Computed values

crystal & symmetry & system & theory & remark & result \\
\hline
β-Si$_3$N$_4$ & - & complex formed by a P dopant on a Si site and a N-site vacancy, nitrogen site having 3 silicon neighbours, mean distance 1.74 Å, excess of spin-up over spin-down worth 0 μB at charge 0 and 1 μB at charge -1 & HSE06 & one charge is never the lowest (negative U) & configuration-coordinate difference ΔQ between the q = 0 and q = -1 equilibrium geometries 1.72 amu^½ Å; maximum atomic displacement between charge states 0 and -1 0.15 Å \\
non-crystalline In–Ga–Zn oxide with [In]:[Ga]:[Zn] = 3:2:1 & - & O atom (neighbours Ga at 1.91 Å (which has 5 O), In at 2.12 Å (6 O), In at 2.22 Å (6 O), In at 2.45 Å (6 O)), no defects, quench #7 & r2SCAN & not checked against measurements; a learned potential made the glass & initial-state ΔBE(O 1s) vs. the O mean in the defect-free film -0.12 eV \\
amorphous In-Zn oxide (In:Zn = 1:1) & - & O atom (bonded to 3 In and 1 Zn; 3.50 Å from the defect) at an O vacancy holding two H (charge +2; as one H on metal and a hydroxyl; the missing O was bonded to 3 In and 1 Zn; nearest metals Zn at 1.8 Å, In at 2.2 Å, In at 2.3 Å, In at 2.8 Å and In at 3.0 Å) & HSE06 on r2SCAN geometries & such values missed their lab check; a learned potential made the glass & ¹⁷O quadrupolar coupling constant C_Q 3.30 MHz \\
clean TiN(100) surface & - & N atom (in C2H6N; bonded to 2 C, and to Ti of the surface) of the adsorbed product of the step Zr(NMe2)4 → Zr(NMe2)3* + NMe2*, at a coverage of 0.86/nm² & r2SCAN ΔSCF on r2SCAN+rVV10 geometries & its lab check passed, but had no case like this; the program warned about the relaxation's electronic state; the product may have lower forms; the hole is probably overscreened in this small cell & N 1s binding energy (referenced to the Fermi level, calibrated to one measured line) 398.00 eV; N 1s binding energy shift relative to the substrate peak 0.78 eV; core-hole screening contribution to the N 1s BE shift relative to the substrate signal 1.05 eV \\
amorphous In-Ga-Zn oxide (In:Ga:Zn = 1:2:1) & - & In atom (with a share of the trapped electrons; neighbours O at 2.11, 2.11 and 2.24 Å; nearest metal In at 2.91 Å; 3.6 Å from the defect) at an O vacancy holding one H (charge -1; as H on metal; the missing O was bonded to 1 In and 2 Ga; nearest metals Ga at 1.9 Å, Ga at 1.9 Å, Zn at 3.0 Å, Ga at 3.1 Å and Ga at 3.2 Å) & r2SCAN & a learned potential made the glass; it may ionize in a larger cell; metals trap two of the electrons, and in HSE06 such forms are almost never as stable as charge +1; includes a lasting rearrangement of the glass & sphere-projected s population difference for the same atom (defective minus defect-free) 0.23 \\
Zr atom adsorbed on Si-terminated C49-ZrSi$_2$(130) & - & ideal surface with the energetically preferred termination & r2SCAN & not checked against measurements; its lowest form is Si vacancy plus Si adatom plus Zr adatom; a lower path may exist; may depend on the cell's size; uses lower magnetic states in which it wasn't relaxed; this ideal face wouldn't be stable in equilibrium & attempt frequency ν$_0$ (Vineyard) across [001] 140 THz; absolute value of the imaginary vibrational frequency at the transition state, across [001] 1.7 THz \\
bare Ru(0001) & - & band of the symmetric Ru-N stretch of NH bonded to three Ru (one mode per cell) at the reacting site after the step NH2* → NH* + H* (earlier: NH2 is adsorbed alone), 1.0 nm² cell & r2SCAN+rVV10 & such values missed their lab check in r2SCAN+rVV10; the product may have lower forms & ω$_{harm}$ 575 cm-1; vibrational wavenumber in the harmonic approximation with hydrogen exchanged for deuterium 557 cm-1 \\
amorphous In-Zn-O with In:Zn = 1:5 & - & O atom (bonded to 2 In and 2 Zn; 3.10 Å from the defect) at an O vacancy (charge +2; the missing O was bonded to 2 In and 2 Zn; nearest metals In at 2.4 Å, In at 2.5 Å, Zn at 2.6 Å, Zn at 2.6 Å and Zn at 3.4 Å) & HSE06 on r2SCAN geometries & such values missed their lab check; a learned potential made the glass & ¹⁷O quadrupolar coupling constant C_Q 2.81 MHz \\
Ta$_2$Si & I4/mcm, tetragonal & freestanding 0.39-nm-thick (101)-oriented thin film, 6-atomic-layer slab, Ta-terminated on both sides, unrelaxed spacing of 0.34 Å to the subsurface Si layer & r2SCAN & not checked against measurements & formation energy per atom relative to the parent bulk crystal at 0 K 1.325 eV per atom; surface excess energy based on nominal area at 0 K 2.59 J/m² \\
wurtzite ZnO & - & complex formed by a N dopant on an O site and a Zn-site vacancy, M$_{tot}$ = 2 μ_B at q = -1, M$_{tot}$ = 1 μ_B at q = -2 & DD-r2SCAN & one charge is never the lowest (negative U); such values missed their lab check & relaxation energy in charge state -1, from the equilibrium geometry of charge state -2 0.76 eV; Huang–Rhys factor S for relaxation in charge state -1 from the geometry of charge state -2 26; effective phonon energy ħΩ in charge state -1, along the -1/-2 configuration coordinate 24 meV; relaxation energy in charge state -2, from the equilibrium geometry of charge state -1 1.05 eV; Huang–Rhys factor S for relaxation in charge state -2 from the geometry of charge state -1 28; effective phonon energy ħΩ in charge state -2, along the -1/-2 configuration coordinate 34 meV \\
slab model of the orthorhombic Pca21 ZrO$_2$ (010) surface (free-standing, 6 cation layers) & - & polar axis c, 2×1 cell, bare, doped with 1 La for Zr and 1 interstitial H per 54 Å² cell, dopants in the middle layers & r2SCAN+rVV10 & not checked against measurements; the doped film is only metastable & dissolution energy of hexagonal La$_2$O$_3$ together with H$_2$O (displaced host cations form monoclinic ZrO$_2$) -0.524 eV per La; magnitude of the doping-induced change in the vacuum-level step 0.56 eV \\
near-interfacial O_i defect in the SiO$_2$-on-Si(001) structure (model #3) & - & 0.1 Å within the Si at interface 1, 2 Si bonding partners in the 0 state and 2 Si in the -2 state, E$_F$ = VBM(Si), O$_2$ molecule as reference & HSE06 & one site in one model; its rebonding leaves an atom further out short of a bond; not checked against measurements & formation energy for a defect charge of -1 -0.04 eV; formation energy for a defect charge of -2 1.03 eV \\
HfZrO$_4$ & P$\bar{1}$, triclinic & Mn at an interstitial site, chemically ordered alloy & r2SCAN with HSE06 band edges & a lower state may be missing; less sure for a partly filled d or f shell; an unsure finite-size correction; the host's gap may be too narrow & (3+/4+) CTL above the VBM 0.68 eV; (3+/4+) CTL below the CBM 4.70 eV \\
reaction ZrCp2Cl2* + AlCl3* → ZrCp2Cl* + AlCl4* on Al-terminated D023-ZrAl3(110) & - & - & RPBE//rev-vdW-DF2 & this method puts whole depositions too far uphill & reaction energy for separately adsorbed reactants and products 0.28 eV \\
amorphous form of Ga$_2$O$_3$ & - & O atom (of a hydroxyl; neighbours Ga at 1.90 Å (which has 5 O), Ga at 2.04 Å (6 O); H at 1.000 Å; 1.0 Å from the defect) at interstitial H (charge -1; as a hydroxyl; nearest metals Ga at 2.4 Å, Ga at 2.4 Å, Ga at 2.6 Å, Ga at 2.6 Å and Ga at 2.6 Å) & HSE06 ΔSCF on r2SCAN geometries & a learned potential made the glass; metals trap two of the electrons; includes a lasting rearrangement of the glass; without the cell's charged background, about 0.2 eV higher per unit of positive charge & O 1s core-level shift (CLS) from the mean O binding energy in the pristine film 0.25 eV \\
short-circuited stack of SrO-ended SrRuO$_3$(001) bottom electrode, tetragonal P4mm PbTiO$_3$ (001) film and SrO-ended SrMoO$_3$(001) top electrode & - & 17 cation planes thick, ending in TiO2, cubic perovskite SrRuO3 and cubic perovskite SrMoO3 strained to fit the film, abrupt single-domain model, polarized away from the top interface, reached by spontaneous reversal from the opposite polarity & r2SCAN+rVV10 & not checked against measurements; carriers spilled into the film in r2SCAN+rVV10, so barriers and fields reflect a pinned band edge, not the interface & normal component of the zero-field polarisation for the structure at the film's mid-thickness 69.0 μC/cm2; D at the film center 67.0 μC/cm2 \\
t-phase ZrO$_2$ (space group P42/nmc) with 6.25 cation% Sr and 12.5 cation% Nb & - & fully relaxed Zr$_{26}$Nb$_4$Sr$_2$O$_{64}$ supercell, one special quasi-random structure & r2SCAN+rVV10 & this method missed its lab check; the tetragonal cell is distorted, and is tetragonal only on average & energy difference from the polar Pca2_1 phase, E − E(Pca2_1) 4.5 meV per formula unit \\
cubic GaSb & - & Mg at an interstitial site, in the q = +2 charge state & r2SCAN & - & d_Mg–Ga (4 nearest Ga) 2.80 Å; k$_{stretch}$(Mg–Ga) for the 4 nearest Ga atoms 2.2 eV/Å²; d_Mg–Sb (6 nearest Sb) 3.10 Å; k$_{stretch}$(Mg–Sb) for the 6 nearest Sb atoms 1.1 eV/Å² \\
wurtzite GaN & P6$_3$mc, hexagonal & complex formed by an Al dopant on a Ga site and a Si dopant on a Ga site, charge +1, Cs symmetry, local vibrational mode: the 4th highest of 9 found about its light atoms, mainly a stretch of N-Si & r2SCAN & further local modes may be missing; may lie within the host's longitudinal optical band & squared amplitude of the normalised mass-weighted eigenvector on one N atom at a distance of 1.79 Å from the defect Si 0.52; proportion of the vibrational mode's kinetic energy localised on the silicon of the defect 0.13; squared amplitude of the normalised mass-weighted eigenvector on one N atom at a distance of 1.78 Å from the defect Si 0.03; fraction of the mode's kinetic energy on an N atom 1.88 Å from the defect's Al (larger fraction of 2 such atoms) 0.03; fraction of the mode's kinetic energy on an N atom 1.88 Å from the defect's Al (smaller fraction of 2 such atoms) 0.03 \\
fcc Cu Σ13 (431)[$\bar{1}$11] symmetric tilt grain boundary containing F & - & most open Cu substitutional site, solute coverage 1/0.98 nm⁻² & r2SCAN & this method missed its lab check & energy change on moving the solute from a substitutional site in bulk Cu to the segregation site -0.64 eV \\
ZnTe & F-43m & Sc on Zn's site, net spin 0 μB at charge +1 and 1 μB at charge 0 & HSE06 & - & configuration-coordinate difference ΔQ between the q = +1 and q = 0 equilibrium geometries 2.14 amu^½ Å; maximum atomic displacement between charge states +1 and 0 0.06 Å \\
Si_Hf defect near the orthorhombic Hf$_{0.5}$Zr$_{0.5}$O$_2$(100)/amorphous SiO$_2$ interface & - & 6.3 Å from interface 1 on the orthorhombic Hf$_{0.5}$Zr$_{0.5}$O$_2$ side, site coordinated by 7 O & TASK & one site in one model; the same calculation in HSE06 missed its lab check & effective U for charge state 0 4.56 eV; effective U for charge state -1 0.01 eV \\
amorphous In-Ga-Zn oxide (In:Ga:Zn = 1:4:1) & - & Ga atom (bonded to 4 O; 3.08 Å from the defect) at an O vacancy with one H 2.0 Å away (charge -1; as H on metal; the missing O was bonded to 1 In and 2 Ga; the metals nearest to the vacant site are Ga at 1.5 Å, In at 1.6 Å, Ga at 2.3 Å, Ga at 3.3 Å and Zn at 3.6 Å) & LAK on r2SCAN geometries & such values missed their lab check; a learned potential made the glass; metals trap two of the electrons, and in HSE06 such forms are almost never as stable as charge +1 & gallium-71 quadrupolar coupling C_Q 20.1 MHz \\
clean, distorted cubic TaN(100) surface & - & surface Ta atom (bonded to 5 N, and to Br of the adsorbate; 0.5 Å below the adsorbate-free surface's top heavy atom; one of 2 alike) beside reacted Br2 (split into 2 × Br (on Ta)), at a coverage of 0.65/nm² & r2SCAN+rVV10 & the thin slab distorts; the surface is metastable, as it has a lower form; other products may be lower & shortest Ta–N bond length 2.20 Å; distance from Ta to its farthest bonded N neighbor 2.31 Å; interatomic distance of the Ta-Br bond (substrate to adsorbate) 2.55 Å \\
cubic diamond (C) & - & Mg at an interstitial site, defect charge -2, carrier-phonon scattering not included & r2SCAN + T-matrix and Boltzmann transport & this method missed its lab check on dopants that give free carriers & defect density required to reduce the lattice thermal conductivity by 10% at 300 K 9.1e+17 per cm³; defect density required to reduce the lattice thermal conductivity by 50% at 300 K 1.2e+19 per cm³ \\
hexagonal La$_2$O$_3$ & P$\bar{3}$m1, trigonal & complex formed by a F dopant on an O site and an O-site vacancy, charge -3, spin 1, on the O site with 6 La at a mean 2.73 Å and the O site with 4 La at a mean 2.39 Å, about C1 symmetry, nucleus: F with 6 La at 2.64 to 2.95 Å and 1 O at 2.98 Å, part of the defect, 2.91 Å from the atom with the most spin & r2SCAN on HSE06 geometries & the ground state is unsure; in a test radical the isotropic part was over 25% off the all-electron value & ¹⁹F isotropic hyperfine interaction A$_{iso}$ 36.4 MHz; ¹⁹F dipolar hyperfine coupling T (A∥ = A$_{iso}$ + 2T) 5.41 MHz \\
Sc at the Σ7 (321)/[$\bar{1}$11] symmetric tilt GB in bcc Mo & - & energetically preferred site, 0.93 nm² of boundary area per solute atom & r2SCAN & - & shortest Sc-Mo distance from the solute 2.79 Å; q$_{Bader}$ of the Sc solute 1.45 e; V$_{Vor}$(Sc solute) 19.6 Å^3 \\
gas-phase abstraction pathway from CuI + SiCl$_3$ to Cu + SiCl$_3$I & - & - & PBE0-D3(BJ)//ωB97X-D3(BJ) & the same calculation in ωB97M-V missed its lab check on transition metals' reaction enthalpies & enthalpy change of the reaction at 298 K -32.3 kJ/mol \\
reaction Ti(CH3)(Cp)* → Ti(CH3)* + (Cp)* on Si/Ti-terminated Ti5Si3(0001) & - & - & harmonic transition-state theory on r2SCAN+rVV10//rev-vdW-DF2 & the same calculation in rev-vdW-DF2 missed its lab check on barriers; run without spin, with rev-vdW-DF2's change with spin added; the program warned about an electronic state; the saddle has no imaginary mode on a rigid slab & log10 k$_{fwd}$ (s⁻¹) at 200 °C 4.4; log10 k$_{fwd}$ (s⁻¹) at 300 °C 5.9; log10 k$_{fwd}$ (s⁻¹) at 400 °C 7.0; log₁₀(k_−1/s⁻¹), reverse step, per site with θ = 1 for each reacting adsorbate, T = 300 °C 8.9 \\
AlN(10-10), with one NH2 on each top Al and one H on each top N & - & surface N atom (bonded to 2 H and Al, and to Al of the adsorbate; donating 2 H bonds to N; level with the adsorbate-free surface's top heavy atom; one of 2 alike) beside the adsorbed product of the step N-AlMe(OiPr)* + N2H4 → N-Al(OiPr)(NHNH2)* + CH4 (earlier: AlMe2(OiPr) monomer binds at N-H and loses Me as CH4), coverage 1.08 per nm² & PBEsol ΔSCF on r2SCAN+rVV10 geometries & its lab check passed, but had no case like this; the product may have lower forms & N 1s core ionization energy (relative to the vacuum level of the surface with no adsorbate, calibrated using one experimental peak) 402.23 eV; N 1s binding energy shift relative to the substrate peak 1.28 eV \\
Mn at the coincidence interface of Mo(110) with N-terminated WC-type TaN(0001) & - & one solute atom per 1.05 nm², matched at 15:14 surface cells, rotated by 0.4°, TaN strained by 1.4% and -0.7% & PBEsol & the same calculation in r2SCAN missed its lab check; an idealized interface, with no sites tried inside the TaN; the fracture surfaces are metastable & Δ(2γ_int) per solute atom in the Rice-Wang model, solute on the Mo fracture surface (negative = embrittling) -0.55 eV \\
SiMe3Cl adsorbed on Ge(100)-(2×1), with one SH and one H on each dimer, and every SH on the same side of the row & - & coverage 0.78 per nm², intact & ωB97M-V//r2SCAN+rVV10 & not checked against measurements & adsorption energy (negative if bound) -0.43 eV \\